Calculated properties

* ordered Hf<sub>0.5</sub>Zr<sub>2</sub>Ti<sub>0.5</sub>Si<sub>2</sub> (P4/m), (120) slab: r2SCAN surface energy γ 2.24 J/m^2
* Ba<sub>2</sub>CaUO<sub>6</sub> (P2<sub>1</sub>/c): r2SCAN magnetic moment per atom 0.00 μB per atom
* Li<sub>5</sub>NbO<sub>5</sub> (C2/m): r2SCAN formation enthalpy -2.46 eV/atom
* ZrTiN (Pmmn), (010) slab: r2SCAN surface energy γ 1.82 J/m^2